Simulation summary

InGa5Sb6 (P3m1) / r2SCAN+D4 / calculated energy gap between occupied and unoccupied states 0.164 eV
Cu2ZnGeTe4 (I-4), sodium substitutional on copper (site 2 of 2), 1 in every 8 substituted / PBEsol / calculated energy gap between occupied and unoccupied states 0.000 eV
In3Ga3PSb5 (Cm), lead substitutional on indium (next to 1 P and 3 Sb), 1 in every 9 substituted / HSE06 / calculated energy gap between occupied and unoccupied states 0.000 eV
wolframite-type GaTaO4 (P2/c), Pd substituting for Ta, 1 in 4 / HLE17 / calculated energy gap between occupied and unoccupied states 0.070 eV
YGaAl2N4 (Pm), neutral nitrogen vacancy defect (next to 1 Al, 2 Ga and 1 Y), 32-atom supercell / DD-r2SCANH / calculated energy gap between occupied and unoccupied states 1.388 eV / M_tot per cell 1 μ_B / maximum spin magnetic moment on a single atom 0.067 μ_B
Hg5S2Te3 (F222), bismuth substitutional on tellurium (site 1 of 2), 1 in every 9 substituted / HSE06 / calculated energy gap between occupied and unoccupied states 0.000 eV
ScSbTe (I4/mmm), neutral nitrogen interstitial, 30-atom supercell / LDA / calculated energy gap between occupied and unoccupied states 0.000 eV
MgCd6Se3Te4 (R3m), indium substitutional on cadmium (site 5 of 6), 1 in every 18 substituted / PBEsol (remark: doubtful: the moment doesn't fit the electron count, so bands are partly filled on this k-mesh) / calculated energy gap between occupied and unoccupied states 0.000 eV
Zn2GeTe4 (I-42m), neutral antisite tellurium on the zinc sublattice, 35-atom supercell / PBEsol / calculated energy gap between occupied and unoccupied states 0.000 eV
MgCdHg2Se4 (I-42m), Tl substituting for Cd, 1 in 4 / PBEsol / calculated energy gap between occupied and unoccupied states 0.000 eV
Mg2Si (Fm-3m), Ni substituting for Mg, 1 in 16 / HSE03 (remark: doubtful: the moment doesn't fit the electron count, so bands are partly filled on this k-mesh) / calculated energy gap between occupied and unoccupied states 0.000 eV / M_tot per cell 0.750 μ_B / maximum spin magnetic moment on a single atom 0.400 μ_B
In2Ga2P3Sb (Pm), arsenic substitutional on antimony, 1 in every 4 substituted / HSE06 / calculated energy gap between occupied and unoccupied states 0.110 eV
CsNa2Bi (P-3m1), neutral Na vacancy (11-fold site), 32-atom cell / PBEsol+D3(BJ) / calculated energy gap between occupied and unoccupied states 0.000 eV
Ge2Sb4STe7 (Cm), neutral S-on-Ge antisite (6-fold site), 42-atom cell / rVV10 / calculated energy gap between occupied and unoccupied states 0.073 eV
GeSiC3 (R-3m), P substituting for Si, 1 in 8 / GFN1-xTB (tight binding) / calculated energy gap between occupied and unoccupied states 0.000 eV
Cu2HgSnSSe3 (Cm), germanium substitutional on tin, 1 in every 4 substituted / r2SCAN+D3(BJ)-ATM / calculated energy gap between occupied and unoccupied states 0.000 eV
Sn4GeTe5 (C2/m), neutral antisite tin on the tellurium sublattice (site 2 of 3), 30-atom supercell / r2SCAN / calculated energy gap between occupied and unoccupied states 0.000 eV
NaLaNiWO6 (P21/m), neutral oxygen vacancy defect (site 4 of 4), 40-atom supercell / PBEsol0 / calculated energy gap between occupied and unoccupied states 1.596 eV / M_tot per cell 6 μ_B / maximum spin magnetic moment on a single atom 1.734 μ_B
FrMnSb (P4/nmm), neutral Sb vacancy, 24-atom cell / PBEsol / calculated energy gap between occupied and unoccupied states 0.000 eV
Sb2SnSe5 (P1), neutral antimony vacancy defect (site 1 of 2), 32-atom supercell / r2SCANh / calculated energy gap between occupied and unoccupied states 1.151 eV / M_tot per cell 1 μ_B / maximum spin magnetic moment on a single atom 0.322 μ_B
W4Se3Te5 (P3m1), antimony substitutional on tellurium (site 3 of 5), 1 in every 15 substituted / HSE06 / calculated energy gap between occupied and unoccupied states 0.000 eV
KNdW2O8 (C2/m), neutral O vacancy (site 4 of 5), 24-atom cell / HSE06 / calculated energy gap between occupied and unoccupied states 1.243 eV / M_tot per cell 6 μ_B / maximum spin magnetic moment on a single atom 2.928 μ_B
In4Ga3P3Sb4 (P1) / vdW-DF2 (remark: doubtful: the k-points may have missed a band edge, or a crossing of bands) / calculated energy gap between occupied and unoccupied states 0.086 eV
Hf3TiS4Se4, chlorine substitutional on sulfur (site 4 of 4) in a sheet, 1 in every 12 substituted / HSE06 / calculated energy gap between occupied and unoccupied states 0.743 eV
In2Ga2PAs3 (Pm), selenium substitutional on phosphorus, 1 in every 4 substituted / PBEsol / calculated energy gap between occupied and unoccupied states 0.000 eV
InSiTe3 (P-31m) / rVV10+SOC / calculated energy gap between occupied and unoccupied states 0.069 eV
chalcopyrite CdGeAs2 / r2SCAN-L / calculated energy gap between occupied and unoccupied states 0.106 eV
La3YO6 (R-3), phosphorus substitutional on oxygen (site 1 of 2), 1 in every 24 substituted / DD-r2SCANH / calculated energy gap between occupied and unoccupied states 2.659 eV / M_tot per cell 1 μ_B / maximum spin magnetic moment on a single atom 0.554 μ_B
CuInTe2 (Pmn21), neutral antisite copper on the tellurium sublattice (next to 3 Cu and 1 In), 32-atom supercell / optPBE-vdW / calculated energy gap between occupied and unoccupied states 0.000 eV
Ga3PAsSb (P-4m2), tin substitutional on arsenic, 1 in every 4 substituted / PBEsol / calculated energy gap between occupied and unoccupied states 0.000 eV
Sn3Ge3Si2 (Pmm2), arsenic substitutional on silicon (next to 2 Ge and 2 Sn), 1 in every 8 substituted / HSE06 / calculated energy gap between occupied and unoccupied states 0.000 eV
MgSb4Te7 (P-3m1), Pb substituting for Sb (site 2 of 2), 1 in 12 / HSE06+D3(BJ) / calculated energy gap between occupied and unoccupied states 0.000 eV